DFT results

- trigonal LiTlPbCl6 (No. 163): r2SCAN + SOC hole-band spin splitting 0.00 meV, spin-splitting coefficient αVB 0.00 eV Å, SOC-induced conduction-band spin splitting 0.00 meV, SOC-induced spin-splitting parameter α (conduction band) 0.00 eV Å
- monoclinic BiInGa2S6 (No. 15): r2SCAN + SOC hole-band spin splitting 0.00 meV, spin-splitting coefficient αVB 0.00 eV Å, SOC-induced conduction-band spin splitting 0.00 meV, SOC-induced spin-splitting parameter α (conduction band) 0.00 eV Å